First-principles data

| Formula | Space group | System | Functional | Remark | Result |
|---|---|---|---|---|---|
| α-cristobalite SiO$_2$(101) surface with a single-silanol density of 4.9 nm⁻² | - | reaction O-Hf(NEtMe)3* + H2S → O-Hf(NEtMe)2(SH)* + HNEtMe (co-reactant's ligand exchange; following O-H* + Hf(NEtMe)4 → O-Hf(NEtMe)3* + HNEtMe; the grafted Hf is bonded to one O and one OH of the surface), lateral cell area of 1.63 nm² | ωB97M-V//r2SCAN+rVV10 | not checked against measurements | ΔE$_{ads}$ before reaction (negative if bound) -0.46 eV; reaction energy ΔE, separated reactants → separated products -0.20 eV; ΔE$_{rxn}$ from the separated reactants to the separated products, at the most favourable site found -0.43 eV; energy change from separated reactants to products still adsorbed on the surface -0.66 eV; energy cost of desorbing the gaseous product from the surface 0.46 eV |
| HfO$_2$:(V,N) in the polar Pca2₁ phase, 3.12% cation-site V and 1.56% anion-site N | - | no applied stress, random alloy modelled by one Hf$_{31}$VO$_{63}$N SQS, single-domain, axis convention: 1 the longest axis, 3 parallel to P on the fluorite-referenced branch | LDA | not checked against measurements | C$_{11}$ 403 GPa; C$_{22}$ 408 GPa; C$_{33}$ 395 GPa; C$_{23}$ 133 GPa; C$_{13}$ 122 GPa; C$_{12}$ 158 GPa |
| SrIn3 | P63/mmc | r2SCAN structure | LAK | - | ρλ along the a axis at constant λ 17.1 ×10⁻¹⁶ Ω m²; (ρ₀λ)_c, constant mean free path 10.1 ×10⁻¹⁶ Ω m²; ρ×λ figure of merit (constant mean free path, from the isotropic average of the conductivity tensor) 13.9 ×10⁻¹⁶ Ω m² |
| gaseous In(NH2)2 | - | name: diamidoindium | binary-encounter-Bethe (BEB) theory on Hartree-Fock orbitals with an ωB97M-V threshold | not checked against measurements | maximum of the total ionization cross section σ$_{ion}$(E) for electron collisions 9.40 Å²; position of the maximum in the electron ionisation cross-section 78 eV |
| amorphous In-Ga-Zn oxide (In:Ga:Zn = 1:3:6) | - | O atom (neighbours Ga at 1.85 Å (which has 4 O), Zn at 1.90 Å (4 O), Ga at 1.90 Å (4 O)), defect-free, quenched sample 4 | HSE06 ΔSCF on r2SCAN geometries | not checked against measurements; a learned potential made the glass | XPS chemical shift ΔE$_b$ of the O 1s level relative to its mean in the defect-free film 0.56 eV |
| bare Ir(111) surface | - | S atom (bonded to H and C, and to Ir of the surface) of intact adsorbed EtSH, at a coverage of 0.98/nm² | r2SCAN ΔSCF on r2SCAN+rVV10 geometries | its lab check passed, but had no case like this | S 2p3/2 binding energy (referenced to the Fermi level, calibrated to one measured line) 163.56 eV |
| amorphous InGaZnO4 | - | Ga atom (bonded to 4 O; to 5 O without the defect; 2.93 Å from the defect) at an O vacancy (charge +2; the missing O was bonded to 1 Ga and 3 Zn; nearest metals Zn at 2.1 Å, Zn at 2.6 Å, Zn at 2.7 Å, Ga at 2.9 Å and In at 3.5 Å) | HSE06 on r2SCAN geometries | such values missed their lab check; a learned potential made the glass | ⁷¹Ga NMR quadrupolar coupling parameter C_Q -26.5 MHz |
| conversion of adsorbed Al(CH$_3$)$_2$Cl$_2$ and adsorbed Ir(CO)$_3$ into adsorbed Ir(CH$_3$)(CO)$_3$ and adsorbed Al(CH$_3$)Cl$_2$ on Al/Ir-terminated IrAl(110) | - | - | optB88-vdW//rev-vdW-DF2 | this method puts whole depositions too far uphill | reaction energy relative to isolated adsorbed species, without coadsorbate interactions -0.75 eV |
| B4 ZnO | - | vanadium at the Zn position, charge +2, spin 1/2, about Cs symmetry, nucleus: O with 1 V at 1.80 Å and 3 Zn at 2.10 to 2.17 Å, 1.8 Å from the atom with the most spin | DD-PBE0 on HSE06 geometries | - | ¹⁷O Fermi contact term 3.38 MHz; electron–nuclear dipolar coupling constant T for ¹⁷O (A∥ = A$_{iso}$ + 2T) -5.25 MHz; ¹⁷O quadrupole coupling constant 0.83 MHz; integrated spin magnetization in the atom's Voronoi volume 0.003 electrons |
| Zn solute at the Σ9 (114)[1$\bar{1}$0] STGB in bcc Mo | - | boundary loaded with 1.19 solute atoms per nm² | r2SCAN | this method missed its lab check | most negative segregation energy among the sites, from the most stable site in bulk Mo (negative = attractive) -0.73 eV |
| near-interface dangling-bond defect on a C atom bonded to three Si atoms, in SiO$_2$ on the polar (0001)/(000-1) surfaces of 4H-SiC | - | 0.8 Å into the 4H-SiC from interface 2, the C face, (000-1), of 4H-SiC against SiO2, total charge 0, reaction: C-F + H2O → C-OH + HF | r2SCAN | one path at one site in one model; an end point may not be fully relaxed; not checked against measurements | backward barrier 3.84 eV |
| a free-standing (010) film of 3 cation layers cut from brookite (Pbca) TiO2 | - | indexed on a 9.2 × 5.4 × 5.1 Å cell, bare | LDA on r2SCAN+rVV10 geometries | not checked against measurements | γ$_{surf}$ (mean of both faces) 1.16 J/m²; absolute vacuum-level difference between the two surfaces 0.00 eV |
| gaseous TeHI⁻ | - | doublet, anion of: hydridoiodotellurium | ωB97X-D3(BJ) | - | Te–H interatomic distance 1.650 Å; Te–I interatomic distance 3.186 Å; θ(H–Te–I) 86 degrees |
| oxygen vacancy near the Si$_2$N$_2$O/Si(001) interface | - | 2.3 Å from interface 2 in a-Si$_2$N$_2$O, coordinated by 2 Si | HSE06 | one site in one model; one charge is only metastable; includes a wider rearrangement of the stack; this method missed its lab check | (+2/0) charge transition level above the a-Si$_2$N$_2$O VBM 1.21 eV; trap level (+2/0) below E$_C$ of a-Si$_2$N$_2$O 3.80 eV; E$_t$ − E$_v$ (+1/0), Si -0.99 eV; depth of the (+1/0) transition level below the Si conduction band edge 2.11 eV; (+1/0) charge transition level above the a-Si$_2$N$_2$O VBM 0.72 eV; trap level (+1/0) below E$_C$ of a-Si$_2$N$_2$O 4.29 eV |
| gas-phase dissociative ionization e⁻ + OtBu → Me2CO⁺ + CH3 + 2 e⁻ | - | parent molecule: tert-butoxyl radical | ωB97M-V//ωB97X-D3(BJ) | not checked against measurements | thermodynamic threshold (T = 0 K) 9.65 eV |
| Mo at the coincidence interface of Ru(0001) with bcc Ta(110) | - | one solute atom per 0.76 nm², matched at 6:5 surface cells, rotated by 19.5°, Ta strained by 0.2% and -1.8% | r2SCAN | this method missed its lab check; an idealized interface, with no sites tried inside the Ta; the conductor would break within itself first | ΔW$_{sep}$ per solute atom (Rice-Wang), solute on the Ta fracture surface, negative for embrittlement 1.49 eV; work of separation with solute minus that without, per area (solute on the Ta side of the fracture) 0.31 J/m² |